First-principles data

Within ωB97M-V//ωB97X-D3(BJ), the gas-phase ion-pair formation e⁻ + HfCp2Me2 → HfCpMe2⁺ + Cp⁻ + e⁻ (remark: not checked against measurements) is found to have a 0 K thermochemical threshold energy of 8.68 eV. Within CCSD(T)//ωB97X-D3(BJ), the gas-phase dissociative electron attachment e⁻ + IrMeCl3 → IrMeCl2⁻ + Cl (remark: not checked against measurements) is found to have a 0 K thermochemical threshold energy of -0.50 eV. I-atom loss on electron ionization of gaseous AlI$_3$ (products: AlI$_2$⁺ + I + 2 e⁻) was studied in B2GP-PLYP-D3(BJ)//ωB97X-D3(BJ) (remark: not checked against measurements), where its 0 K thermochemical threshold energy equals 10.44 eV. the gas-phase dissociative ionization e⁻ + HfOF → HfF⁺ + O + 2 e⁻ was studied in PBE0-D3(BJ)//ωB97X-D3(BJ) (remark: not checked against measurements), where its 0 K thermochemical threshold energy equals 14.41 eV. Within ωB97M-V//ωB97X-D3(BJ), the formation of the C$_6$H$_6$⁺/Mo(C$_6$H$_6$)⁻ ion pair in electron collisions with free Mo(C$_6$H$_6$)$_2$ molecules (remark: not checked against measurements) is found to have a 0 K thermochemical threshold energy of 12.06 eV. Within PBE0-D3(BJ)//ωB97X-D3(BJ), SiHI⁻ formation by electron attachment to gas-phase SiHBrI with loss of a neutral bromine atom (remark: not checked against measurements) is found to have a 0 K thermochemical threshold energy of 1.24 eV. the gas-phase dissociative electron attachment e⁻ + GeMe3Et → GeMe2Et⁻ + CH3 was studied in PBE0-D3(BJ)//ωB97X-D3(BJ) (remark: not checked against measurements), where its 0 K thermochemical threshold energy equals 2.20 eV. the ionizing electron–In(SH)$_3$ collision in the gas phase that yields the In(SH)$_2$ cation, a neutral SH fragment and 2 free electrons was studied in B2GP-PLYP-D3(BJ)//ωB97X-D3(BJ) (remark: not checked against measurements), where its 0 K thermochemical threshold energy equals 10.16 eV. the gas-phase dissociative electron attachment e⁻ + Hf(vinyl)Cl3 → Hf(vinyl)Cl2⁻ + Cl was studied in PBE0-D3(BJ)//ωB97X-D3(BJ) (remark: not checked against measurements), where its 0 K thermochemical threshold energy equals 3.92 eV. Within ωB97M-V//ωB97X-D3(BJ), electron-impact ion-pair formation from gas-phase CH$_2$FCF$_2$ giving C$_2$HF$_3$⁺ and H⁻ (parent molecule: 1,1,2-trifluoroethyl radical) (remark: not checked against measurements) is found to have a 0 K thermochemical threshold energy of 10.86 eV. dissociative electron ionization of gaseous Ru(allyl) to Ru⁺, an allyl radical and 2 electrons was studied in CCSD(T)//ωB97X-D3(BJ) (remark: not checked against measurements; a large triples correction; an atom's spin-orbit lowering may be too small), where its 0 K thermochemical threshold energy equals 10.04 eV. Within r²SCAN-D4//ωB97X-D3(BJ), H-atom loss on electron ionization of gaseous TaH$_5$ (products: TaH$_4$⁺ + H + 2 e⁻) (remark: not checked against measurements) is found to have a 0 K thermochemical threshold energy of 10.58 eV. Within r²SCAN-D4//ωB97X-D3(BJ), the gas-phase dissociative electron attachment e⁻ + SnH(OMe) → Sn(OMe)⁻ + H (remark: not checked against measurements) is found to have a 0 K thermochemical threshold energy of 1.55 eV. Within PBE0-D3(BJ)//ωB97X-D3(BJ), the H⁻ + MoHF$_4$⁺ (rearranged) ion-pair channel of gas-phase MoH$_2$F$_4$ under electron impact (remark: not checked against measurements; lacks the spin-orbit correction) is found to have a 0 K thermochemical threshold energy of 10.21 eV. Within B2GP-PLYP-D3(BJ)//ωB97X-D3(BJ), the dissociative attachment process e + ClCO → O⁻ + CCl in the gas phase (remark: not checked against measurements) is found to have a 0 K thermochemical threshold energy of 5.85 eV. the gas-phase dissociative ionization e⁻ + PbMe2 → PbMe⁺ + CH3 + 2 e⁻ was studied in PBE0-D3(BJ)//ωB97X-D3(BJ) (remark: not checked against measurements), where its 0 K thermochemical threshold energy equals 8.60 eV. the gas-phase dissociative electron attachment e⁻ + InH(OtBu) → In(OtBu)⁻ + H was studied in B2GP-PLYP-D3(BJ)//ωB97X-D3(BJ) (remark: not checked against measurements), where its 0 K thermochemical threshold energy equals 0.64 eV. the gas-phase dissociative electron attachment e⁻ + In(tBu)3 → In(tBu)2 + tBu⁻ was studied in ωB97M-V//ωB97X-D3(BJ) (remark: not checked against measurements), where its 0 K thermochemical threshold energy equals 2.25 eV. the dissociative attachment process e + CuCl(PH$_3$) → Cl⁻ + Cu(PH$_3$) in the gas phase was studied in ωB97M-V//ωB97X-D3(BJ) (remark: not checked against measurements), where its 0 K thermochemical threshold energy equals 1.43 eV. AlH⁻ formation by electron attachment to gas-phase AlHBr with loss of a neutral bromine atom was studied in PBE0-D3(BJ)//ωB97X-D3(BJ) (remark: not checked against measurements), where its 0 K thermochemical threshold energy equals 2.80 eV. the gas-phase ion-pair formation e⁻ + Mo(CO)2(NH3) → Mo(CO)(NH3)⁻ + CO⁺ + e⁻ was studied in PBE0-D3(BJ)//ωB97X-D3(BJ) (remark: not checked against measurements; the double hybrid and the other functionals disagree; a ground state's spin is unsure), where its 0 K thermochemical threshold energy equals 15.37 eV. the electron-induced loss of a singly charged iodine cation from gas-phase GaHI$_2$ leaving neutral GaHI and 2 free electrons was studied in ωB97M-V//ωB97X-D3(BJ) (remark: not checked against measurements), where its 0 K thermochemical threshold energy equals 13.26 eV. the gas-phase dissociative electron attachment e⁻ + IrCp(CO)(py) → IrCp(py)⁻ (rearranged) + CO (py: pyridine) was studied in PBE0-D3(BJ)//ωB97X-D3(BJ) (remark: not checked against measurements), where its 0 K thermochemical threshold energy equals 1.29 eV. the gas-phase dissociative electron attachment e⁻ + GaEtCl2 → GaCl2 + C2H5⁻ was studied in PBE0-D3(BJ)//ωB97X-D3(BJ) (remark: not checked against measurements), where its 0 K thermochemical threshold energy equals 3.30 eV. the gas-phase dissociative electron attachment e⁻ + TaCl3(NMe2) → TaCl2(NMe2)⁻ + Cl was studied in B2GP-PLYP-D3(BJ)//ωB97X-D3(BJ) (remark: not checked against measurements; a ground state's spin is unsure), where its 0 K thermochemical threshold energy equals 3.78 eV. the gas-phase dissociative ionization e⁻ + ReO2F → ReO2 + F⁺ + 2 e⁻ was studied in r²SCAN-D4//ωB97X-D3(BJ) (remark: not checked against measurements), where its 0 K thermochemical threshold energy equals 23.59 eV. Cl-atom loss on electron ionization of gaseous SCl$_2$ (products: SCl⁺ + Cl + 2 e⁻) was studied in r²SCAN-D4//ωB97X-D3(BJ) (remark: not checked against measurements), where its 0 K thermochemical threshold energy equals 12.04 eV. Within r²SCAN-D4//ωB97X-D3(BJ), SOF⁻ formation by electron attachment to gas-phase SO$_2$F with loss of a neutral oxygen atom (remark: not checked against measurements) is found to have a 0 K thermochemical threshold energy of 2.74 eV. the gas-phase dissociative ionization e⁻ + MoCl4(NCMe) → MoCl4 + MeCN⁺ + 2 e⁻ (NCMe: acetonitrile) was studied in PBE0-D3(BJ)//ωB97X-D3(BJ) (remark: not checked against measurements), where its 0 K thermochemical threshold energy equals 12.61 eV. Br-atom loss on electron ionization of gaseous BiBr$_3$ (products: BiBr$_2$⁺ + Br + 2 e⁻) was studied in ωB97M-V//ωB97X-D3(BJ) (remark: not checked against measurements), where its 0 K thermochemical threshold energy equals 10.58 eV. Within r²SCAN-D4//ωB97X-D3(BJ), the gas-phase ion-pair formation e⁻ + TiCl3(OtBu) → TiCl3⁻ + OtBu⁺ (rearranged) + e⁻ (remark: not checked against measurements) is found to have a 0 K thermochemical threshold energy of 8.46 eV. Within PBE0-D3(BJ)//ωB97X-D3(BJ), the gas-phase ion-pair formation e⁻ + RhMeF2 → RhMeF⁺ + F⁻ + e⁻ (remark: not checked against measurements) is found to have a 0 K thermochemical threshold energy of 9.62 eV.